First-principles data

crystal	symmetry	theory	E_form [eV/atom]
N2S3O2	C2/c	HSE06+D3(BJ)	-0.15